First-principles data

We ran r²SCAN on PaLi2NaS4 (P2/m, #10) and found that its effective mass of holes in a direction inclined at 15° to [10−1] is 0.90 m₀, its effective mass of holes in a direction inclined at 12° to [101] is 1.7 m₀ and its effective mass of holes in the b direction is 2.5 m₀.

We ran r²SCAN on AgPtPdFe (P4mm, #99) and found that its C11 is 230 GPa, its C12 is 103 GPa, its C13 is 150 GPa, its C33 is 195 GPa, its C44 is 74.6 GPa and its C66 is 50.2 GPa.

We ran r²SCAN on HgCdGeO4 (Cmcm) and found that its V/N is 13.6 Å³ per atom.

When IrY2Si (P21/m, #11) is calculated with r²SCAN, the DOS at EF with SOC is 0.62 per eV per atom and the cohesive energy per atom with spin-orbit coupling (SOC) is 5.71 eV per atom.

When VSnF4 (Cmmm, #65) is calculated with HSE, the highest V on-site moment magnitude within atom-centered spheres is 2.27 Bohr magnetons.

When Nd4Ge3S12 (R3c) is calculated with r2SCAN shifted to the HSE06 gap (remark: 4f levels left out), the direct absorption onset at α = 1 μm⁻¹ is 3.12 eV, the calculated absorption onset relative to the band gap is 0.18 eV, the direct absorption onset at α = 10 μm⁻¹ is 3.61 eV, the direct absorption coefficient at 589 nm is 0.00 per μm and the ideal solar cell efficiency for a 0.5 μm thick absorber with direct absorption only is 3.3 %.

When Cs2CaAt2Cl2 (I4/mmm) is calculated with r2SCAN shifted to the HSE06 gap + SOC, the ordinary refractive index at 589 nm is 1.88 and the refractive index at 589 nm for light polarized along c is 1.94.

When CaSiTeO6 (P-31c, #163) is calculated with r²SCAN, the oxygen 2p occupation number per atom is 5.1 and the oxygen 2p band centre (filled states only, valence band top at zero) is -2.19 eV.

When Cs4LaAc3Se8 (R-3m) is calculated with r2SCAN+rVV10, the cesium 5p occupation number per atom is 6.0, the cesium 5p band centre (filled states only, valence band top at zero) is -7.69 eV, the lanthanum 5d occupation number per atom is 1.7, the lanthanum 4f occupation number per atom is 0.2, the lanthanum 4f band centre (filled states only, valence band top at zero) is -0.45 eV and the actinium 6d occupation number per atom is 1.8.

When RbFr5H6 (C2/m, #12) is calculated with r2SCAN+rVV10, the electron effective mass me* at 10° to [101] is 0.41 m₀ and the electron effective mass perpendicular to that direction is 0.42 m₀.

We ran r²SCAN on InNaF3 (C2/m, #12) and found that its magnitude of the In quadrupole coupling constant is 425 MHz and its max. NQR freq. (In) is 70.0 MHz.

We ran r²SCAN on the 119Sn Mössbauer effect in BiSn3In3 (P-1, #2) and found that its ⟨δ⟩ relative to CaSnO3 or SnO2 is 2.60 mm/s.

We ran r²SCAN on La2MnZrS6 (P21/c) and found that its me*[010] is 1.2 m₀, its effective mass of electrons at an angle of 3° to the normal of the (100) plane is 2.2 m₀ and its me* at 3° from c is 4.3 m₀.

When Ag8SeS2 (C2/m) is calculated with r²SCAN, the unscreened free-electron (Drude) plasma energy is 2.42 eV, the smallest principal Drude plasma energy ħω_p is 1.53 eV, the fraction of incident sunlight absorbed by an opaque specimen is 60 %, the visible light transmission (VLT) through a 10 nm film is 40 %, the energy width ΔE of the hyperbolic window is 0.10 eV and the average interband contribution to Im(ε) in the 800–2500 nm range is 12.

We ran r²SCAN on Ba4Y2Cu5PdO14 (Pmmm) and found that its magnetization is 0.024 T and its spin polarization at EF is -26 %.

When Ni3Lu2B6 (Cmmm, #65) is calculated with r²SCAN, the C11 is 378 GPa, the C12 is 124 GPa, the C13 is 110 GPa, the C22 is 443 GPa, the C23 is 93.7 GPa and the C33 is 373 GPa.